gaseous SnFCl2⁻ (singlet, anion of: dichlorofluorotin) was studied in ωB97X-D3(BJ), where its zero-point energy correction equals 0.092 eV.
Within ωB97X-D3(BJ), gaseous AuMe3(PMe3)⁺ (doublet, cation of: trimethyl(trimethylphosphine)gold) is found to have a zero-point energy correction of 6.107 eV.
Within ωB97X-D3(BJ), gaseous TiOBr⁻ (triplet, anion of: bromooxotitanium) is found to have a zero-point energy correction of 0.084 eV.
gaseous Rh(SiH3)(CO)⁺ (doublet, cation of: carbonyl(silyl)rhodium) was studied in ωB97X-D3(BJ), where its zero-point energy correction equals 0.895 eV, its lowest harmonic wavenumber ν̃_min equals 85 1/cm and its maximum harmonic vibrational wavenumber equals 2333 1/cm.
gaseous RuCl3(OH)⁺ (doublet, cation of: trichloro(hydroxo)ruthenium) was studied in ωB97X-D3(BJ), where its zero-point energy correction equals 0.499 eV, its lowest harmonic wavenumber ν̃_min equals 109 1/cm and its maximum harmonic vibrational wavenumber equals 3660 1/cm.
Within ωB97X-D3(BJ), gaseous AlH3(SMe2)⁺ (doublet, cation of: (dimethyl sulfide)trihydridoaluminium) is found to have a zero-point energy correction of 2.617 eV.
gaseous SiHMe(OEt)⁻ (singlet, anion of: ethoxohydrido(methyl)silicon) was studied in ωB97X-D3(BJ), where its zero-point energy correction equals 3.093 eV.
gaseous HfCl3(OSiMe3)⁻ (doublet, anion of: trichloro(trimethylsiloxo)hafnium) was studied in ωB97X-D3(BJ), where its zero-point energy correction equals 3.221 eV.
Within ωB97X-D3(BJ), gaseous Bi(OMe)3⁺ (doublet, cation of: trimethoxobismuth) is found to have a zero-point energy correction of 3.329 eV.
Within ωB97X-D3(BJ), gaseous SiCl2(OH)2⁺ (doublet, cation of: dichlorodihydroxysilane) is found to have a zero-point energy correction of 0.866 eV, a lowest harmonic wavenumber ν̃_min of 121 1/cm and a maximum harmonic vibrational wavenumber of 3891 1/cm.
gaseous Ni(C2H4)(CO)3 (name: tricarbonyl(ethylene)nickel) was studied in ωB97X-D3(BJ), where its zero-point energy correction equals 2.123 eV.
Within ωB97X-D3(BJ), gaseous Mo(NMe2)4⁺ (doublet, cation of: tetrakis(dimethylamido)molybdenum) is found to have a zero-point energy correction of 9.019 eV.
Within ωB97X-D3(BJ), gaseous RuF(CO)⁻ (triplet, anion of: carbonylfluororuthenium) is found to have a zero-point energy correction of 0.255 eV, a lowest harmonic wavenumber ν̃_min of 94 1/cm and a maximum harmonic vibrational wavenumber of 1889 1/cm.
gaseous LaCp3 (name: tris(cyclopentadienyl)lanthanum) was studied in ωB97X-D3(BJ), where its zero-point energy correction equals 6.878 eV.
Within ωB97X-D3(BJ), gaseous MoH2F⁻ (quintet, anion of: fluorodihydridomolybdenum) is found to have a zero-point energy correction of 0.298 eV.
gaseous SiPhCl2⁻ (singlet, anion of: dichloro(phenyl)silicon) was studied in ωB97X-D3(BJ), where its zero-point energy correction equals 2.556 eV.
Within ωB97X-D3(BJ), gaseous AlMe2(NH3) (name: amminedimethylaluminium) is found to have a zero-point energy correction of 2.972 eV.
Within ωB97X-D3(BJ), gaseous CH2Cl (name: chloromethyl radical) is found to have a zero-point energy correction of 0.625 eV.
Within ωB97X-D3(BJ), gaseous InH2(NEt2) (name: (diethylamido)dihydridoindium) is found to have a zero-point energy correction of 4.131 eV.
Within ωB97X-D3(BJ), gaseous Zn(OAc)2⁻ (doublet, anion of: bis(acetato)zinc) is found to have a zero-point energy correction of 2.749 eV.
gaseous Ge(allyl)Me3 (name: (allyl)trimethylgermane) was studied in ωB97X-D3(BJ), where its zero-point energy correction equals 4.930 eV.
gaseous GeFBr2 (name: dibromofluorogermyl radical) was studied in ωB97X-D3(BJ), where its zero-point energy correction equals 0.109 eV.
gaseous GaMe2(NH2) (name: amidodimethylgallium) was studied in ωB97X-D3(BJ), where its zero-point energy correction equals 2.651 eV.
gaseous AlH2Cl (name: chlorodihydridoaluminium) was studied in ωB97X-D3(BJ), where its zero-point energy correction equals 0.400 eV.
Within ωB97X-D3(BJ), gaseous MoCp2(OH)⁻ (singlet, anion of: bis(cyclopentadienyl)(hydroxo)molybdenum) is found to have a zero-point energy correction of 4.927 eV.
Within ωB97X-D3(BJ), gaseous GaCl(NH2)⁺ (singlet, cation of: amidochlorogallium) is found to have a zero-point energy correction of 0.707 eV, a lowest harmonic wavenumber ν̃_min of 48 1/cm and a maximum harmonic vibrational wavenumber of 3691 1/cm.
gaseous Ti(NMe2)(OH)⁺ (doublet, cation of: (dimethylamido)(hydroxo)titanium) was studied in ωB97X-D3(BJ), where its zero-point energy correction equals 2.590 eV.
gaseous Ph⁺ (singlet, cation of: phenyl radical) was studied in ωB97X-D3(BJ), where its zero-point energy correction equals 2.342 eV.
Within ωB97X-D3(BJ), gaseous GeH2I2⁻ (doublet, anion of: diiodogermane) is found to have a zero-point energy correction of 0.423 eV, a lowest harmonic wavenumber ν̃_min of 59 1/cm and a maximum harmonic vibrational wavenumber of 2065 1/cm.
Within ωB97X-D3(BJ), gaseous Si(NMe2)3⁻ (singlet, anion of: tris(dimethylamido)silicon) is found to have a zero-point energy correction of 6.694 eV.
gaseous Mn(OH)⁻ (sextet, anion of: hydroxomanganese) was studied in ωB97X-D3(BJ), where its zero-point energy correction equals 0.299 eV.
Within ωB97X-D3(BJ), gaseous BaCl⁻ (singlet, anion of: barium monochloride) is found to have a zero-point energy correction of 0.016 eV and an ω_harm of 261 1/cm.